With MS0, we obtain for Pb3Sn3S4Se2 (space group P3m1) (remark: doubtful: it includes the strain energy of another functional's geometry) a formation energy per atom of -0.42 eV per atom. Calculations on GaAl2Se3 (space group #12) with rev-vdW-DF2 yield a formation energy per atom of -0.68 eV per atom. Calculations on Al2ZnSnN4 (space group #6) with PET-OMAD-S (machine-learned potential) yield a formation energy per atom of -0.72 eV per atom. Calculations on CsHSb2MoO9 (space group #14) with WC (remark: doubtful: it includes the strain energy of another functional's geometry) yield a formation energy per atom of -1.54 eV per atom. Calculations on TaCu3Al2 (space group #194) with SevenNet-0 (machine-learned potential) yield a formation energy per atom of -0.16 eV per atom. Calculations on InGa3P2Sb2 (space group #9) with PET-OMat-S (machine-learned potential) yield a formation energy per atom of -0.17 eV per atom. Calculations on FrRbNaSb (space group P-3m1) with DFT-r2SCAN yield a formation energy per atom of -0.53 eV per atom. With optB88-vdW, we obtain for Hf2MoPt (space group #123) a formation energy per atom of -0.70 eV per atom. Calculations on In4BPSb4 (space group #160) with DFT-HSE06 yield a formation energy per atom of 0.21 eV per atom. With MS2, we obtain for Ga3AlSbAs3 (space group #156) (remark: doubtful: it includes the strain energy of another functional's geometry) a formation energy per atom of -0.32 eV per atom. With PET-OMat-S (machine-learned potential), we obtain for CsKCa2As2 (space group #99) a formation energy per atom of -0.85 eV per atom. With LAK, we obtain for MgLa2NbO6 (space group #148) (remark: doubtful: it includes the strain energy of another functional's geometry) a formation energy per atom of -3.33 eV per atom.